Simulation summary

We ran PBEsol on HSE06 geometries on the Ta$_{Si}$ defect in beta-silicon nitride (space group P6$_3$/m) (charge 0, spin 1/2, about Cs symmetry, nucleus: Si with 4 N at 1.73 to 1.74 Å, 4.59 Å from the atom with the most spin) (remark: the isotropic part lacks core polarization) and found that its A$_{iso}$(²⁹Si) is -29.1 MHz and its anisotropic part b of the silicon-29 hyperfine interaction (where A∥ = a + 2b) is -1.65 MHz.
We ran r2SCAN on HSE06 geometries on Ge$_{Si}$–C$_{i}$ in silicon (Si) (charge -1, spin 1/2, about Cs symmetry, nucleus: Si with 4 Si at 2.36 to 2.43 Å, 5.72 Å from the atom with the most spin) (remark: the isotropic part lacks core polarization) and found that its A$_{iso}$(²⁹Si) is -73.8 MHz and its anisotropic part b of the silicon-29 hyperfine interaction (where A∥ = a + 2b) is -3.85 MHz.
When the Cu$_{Si}$ defect in zinc-blende SiGe (an ordered alloy, charge -2, spin 1/2, about Cs symmetry, nucleus: Si with 4 Ge at 2.41 Å, 5.88 Å from the atom with the most spin, mean of 2 alike) is calculated with HSE06 (remark: the isotropic part lacks core polarization), the A$_{iso}$(²⁹Si) is -28.7 MHz and the anisotropic part b of the silicon-29 hyperfine interaction (where A∥ = a + 2b) is -4.56 MHz.
When N$_{O}$–H$_{i}$ in alpha-quartz silicon dioxide (space group P3$_2$21) (charge +1, spin 1/2, about C1 symmetry, nucleus: Si with 3 O at 1.58 to 1.59 Å and 1 N at 1.80 Å, 1.8 Å from the atom with the most spin, mean of 2 alike) is calculated with r2SCAN on HSE06 geometries (remark: the isotropic part lacks core polarization), the A$_{iso}$(²⁹Si) is 31.5 MHz and the anisotropic part b of the silicon-29 hyperfine interaction (where A∥ = a + 2b) is 0.41 MHz.
When B$_{C}$–C$_{i}$ in 4H-silicon carbide (space group P6$_3$mc) (4H polytype, charge 0, spin 1/2, on the quasi-cubic site of C, about Cs symmetry, nucleus: Si with 4 C at 1.91 to 1.94 Å, 2.49 Å from the atom with the most spin) is calculated with PBEsol on HSE06 geometries (remark: this charge is never the stable one; the isotropic part lacks core polarization), the A$_{iso}$(²⁹Si) is -2.41 MHz and the anisotropic part b of the silicon-29 hyperfine interaction (where A∥ = a + 2b) is -3.26 MHz.